Computed values

1. e + Pt(O2CH) → Pt+ + O2CH- + e (ion-pair production, gas phase): B2GP-PLYP-D3(BJ)//ωB97X-D3(BJ) (remark: not checked against measurements; includes a large, rough spin-orbit shift) thermodynamic threshold (T = 0 K) 8.45 eV
2. the gas-phase dissociative electron attachment e⁻ + c-C4H3F5 → C4H3F4⁻ (SMILES F[C]1CC(F)C1(F)F) + F, parent molecule: 1,1,2,2,3-pentafluorocyclobutane: PBE0-D3(BJ)//ωB97X-D3(BJ) (remark: not checked against measurements) thermodynamic threshold (T = 0 K) 3.61 eV
3. ion-pair production in the gas phase (e + ScCl3(CO) → CO⁺ + ScCl3⁻ + e): ωB97M-V//ωB97X-D3(BJ) (remark: not checked against measurements) thermodynamic threshold (T = 0 K) 12.93 eV
4. the gas-phase dissociative electron attachment e⁻ + MnI3 → MnI2 + I⁻: B2GP-PLYP-D3(BJ)//ωB97X-D3(BJ) (remark: not checked against measurements) thermodynamic threshold (T = 0 K) -2.11 eV
5. gas-phase dissociative electron attachment e⁻ + Rh(acac)(C2H4) → Rh(C2H4)⁻ + acac, acac: acetylacetonato: ωB97M-V//ωB97X-D3(BJ) (remark: not checked against measurements; spin-contaminated) thermodynamic threshold (T = 0 K) 3.07 eV
6. the gas-phase dissociative ionization e⁻ + MoH(CO)3 → Mo(CO)3⁺ + H + 2 e⁻: r2SCAN-D4//ωB97X-D3(BJ) (remark: not checked against measurements) thermodynamic threshold (T = 0 K) 9.92 eV
7. gas-phase GaCl⁺ production via e⁻ + GaCl(PH3) → GaCl⁺ + PH3 + 2e⁻: r2SCAN-D4//ωB97X-D3(BJ) (remark: not checked against measurements) thermodynamic threshold (T = 0 K) 9.99 eV
8. dissociation of an isolated Rh(O)H molecule into RhO and H⁻ upon capture of a free electron: ωB97M-V//ωB97X-D3(BJ) (remark: not checked against measurements) thermodynamic threshold (T = 0 K) 1.69 eV